DFT results

clean C54-TiSi2(001) slab, surface Ti atom (bonded to 8 Si, and to N and Zr of the adsorbate; 0.2 Å above the adsorbate-free surface's top heavy atom) beside reacted ZrCp(NMe2)3 (split into C9H17N2Zr (on Si and Ti) and C2H6N (on Ti)), θ = 0.64 nm⁻² by RPBE ΔSCF on r²SCAN+rVV10 geometries (remark: its lab check passed, but had no case like this; the thin slab distorts; the surface is metastable, as it has a lower form; other products may be lower) => core-level Ti 2p3/2 binding-energy shift (relative to the substrate's own line) 0.85 eV